First-principles data

r²SCAN predicts that Sc$_2$InC [P6$_3$/mmc, hexagonal] has an energy cost of the most favourable interchange of two atoms of different species of 2.61 eV.

r²SCAN predicts that La$_5$AgTe$_4$ [I4/m, tetragonal] (elements: metals) has an energy cost of the most favourable interchange of two atoms of different species of 0.13 eV.

r2SCAN+rVV10 predicts that Ge$_3$Te$_4$ [R-3m, rhombohedral] has an energy cost of the most favourable interchange of two atoms of different species of 1.04 eV.

r²SCAN predicts that Rh$_2$PtSn$_4$ [R-3m, rhombohedral] has an energy cost of the most favourable interchange of two atoms of different species of 0.14 eV.

r²SCAN gives CuGeAsS [Pca2$_1$, orthorhombic] (elements: metals) an energy cost of the most favourable interchange of two atoms of different species of 1.05 eV.

r²SCAN gives Tb$_2$Ni$_2$In [Cmmm, orthorhombic] an energy cost of the most favourable interchange of two atoms of different species of 2.18 eV.

r²SCAN gives ordered Ga$_{0.5}$Al$_{0.5}$Sb [I-42d, tetragonal] (elements: metals) an energy cost of the most favourable interchange of two atoms of different species of -0.01 eV.

r²SCAN gives NaCl-type tin monoarsenide an energy cost of the most favourable interchange of two atoms of different species of 1.09 eV.

r²SCAN gives Co$_5$Sn$_7$ [I4mm, tetragonal] (remark: another defect is cheaper) an energy cost of the most favourable interchange of two atoms of different species of 1.80 eV.

r²SCAN gives dicalcium germanide [Pnma, orthorhombic] (remark: another defect is cheaper) an energy cost of the most favourable interchange of two atoms of different species of 5.07 eV.

r2SCAN+rVV10 gives BiRuTe [P2$_1$/c, monoclinic] an energy cost of the most favourable interchange of two atoms of different species of 0.19 eV.

r2SCAN+rVV10 gives Ho$_4$OsTe [P2$_1$/m, monoclinic] (elements: metals) an energy cost of the most favourable interchange of two atoms of different species of 1.60 eV.

r²SCAN predicts that TaWN [P4/nmm, tetragonal] has an energy cost of the most favourable interchange of two atoms of different species of 1.83 eV.

r²SCAN predicts that La2Ni2In [P4/mbm] (remark: another defect is cheaper) has an energy cost of the most favourable interchange of two atoms of different species of 1.65 eV.

r²SCAN gives MnPt$_2$Al$_4$ [R-3m, rhombohedral] an energy cost of the most favourable interchange of two atoms of different species of 1.31 eV.

r2SCAN+rVV10 predicts that ruarsite (RuAsS) [P2$_1$/c, monoclinic] has an energy cost of the most favourable interchange of two atoms of different species of 5.24 eV.

r²SCAN gives ScMn$_4$P$_2$ [P4$_2$/mnm, tetragonal] an energy cost of the most favourable interchange of two atoms of different species of 3.08 eV.

r²SCAN gives BaCaPb [Pnma, orthorhombic] an energy cost of the most favourable interchange of two atoms of different species of 0.64 eV.

r²SCAN gives La$_2$Cu$_9$In$_3$ [Pnnm, orthorhombic] an energy cost of the most favourable interchange of two atoms of different species of -0.04 eV.

r²SCAN gives wurtzite-stannite Cu2HgGeS4 [Pmn21] an energy cost of the most favourable interchange of two atoms of different species of 0.35 eV.

r²SCAN gives samarium orthoantimonate [P2$_1$/c, monoclinic] an energy cost of the most favourable interchange of two atoms of different species of 2.89 eV.

r²SCAN gives Fe$_{14}$InGe [P4/mmm, tetragonal] an energy cost of the most favourable interchange of two atoms of different species of -0.58 eV.

r²SCAN predicts that ErRh4Ge6 [I-42m, no. 121] has an energy cost of the most favourable interchange of two atoms of different species of 2.37 eV.

r²SCAN gives YNbN$_2$ [Pnma, orthorhombic] (elements: metals) an energy cost of the most favourable interchange of two atoms of different species of 2.63 eV.